Calculated properties

* bare a-InGaZnO4, surface O atom (bonded to Ga, and to Si of the adsorbate; 0.4 Å above the adsorbate-free surface's top heavy atom) beside reacted SiH3(NMe2) (split into C2H8NSi (on O and Zn) and H (on Ga)), surface concentration Γ = 0.86 nm⁻²: r2SCAN ΔSCF on r2SCAN+rVV10 geometries (remark: its lab check passed, but had no case like this; one small patch, and a learned potential made the glass; other products may be lower) O 1s BE (vs. E_vac of the adsorbate-free surface, one-point calibration to experiment) 537.21 eV, ΔE_B(O 1s) relative to the substrate line 1.17 eV, initial-state term of ΔE_B(O 1s) relative to the substrate line 0.11 eV, screening component of the substrate-referenced oxygen 1s binding-energy shift 1.06 eV
* hydroxylated α-Al2O3 (0001) facet with bridge-bonded OH at a surface concentration of 15.3/nm², surface O atom (bonded to H and 2 Al, and to Al of the adsorbate; donating 2 H bonds to O; level with the adsorbate-free surface's top heavy atom; one of 3 alike) beside intact adsorbed AlBr3, surface concentration Γ = 0.73 nm⁻²: HSE06 ΔSCF on r2SCAN+rVV10 geometries (remark: its lab check passed, but had no case like this) O 1s BE (vs. E_vac of the adsorbate-free surface, one-point calibration to experiment) 536.15 eV, ΔE_B(O 1s) relative to the substrate line 1.99 eV
* amorphous SiO2 with 4.1 Si-CH3 groups/nm², O atom (in C3H6O2; bonded to H and C; donating an H bond to O) of reacted EtCOOH (turned into C4H9O2 (with CH3 from the slab, on Si)), surface concentration Γ = 0.69 nm⁻²: PBEsol ΔSCF on r2SCAN+rVV10 geometries (remark: its lab check passed, but had no case like this; one small patch, and a learned potential made the glass; other products may be lower) O 1s BE (vs. E_vac of the adsorbate-free surface, one-point calibration to experiment) 537.89 eV, ΔE_B(O 1s) relative to the substrate line 0.58 eV
* HfO2 (amorphous, 6.7 surface OH per nm²), surface O atom (bonded to 2 H and Hf; donating 2 H bonds to O; 3.0 Å below the adsorbate-free surface's top heavy atom) beside intact adsorbed hexafluoroacetylacetone (enol), surface concentration Γ = 0.84 nm⁻²: HSE06 ΔSCF on r2SCAN+rVV10 geometries (remark: its lab check passed, but had no case like this; one small patch, and a learned potential made the glass; at best metastable, as a reacted form is lower; a bond of the surface opens) O 1s BE (vs. E_vac of the adsorbate-free surface, one-point calibration to experiment) 537.36 eV, ΔE_B(O 1s) relative to the substrate line 3.01 eV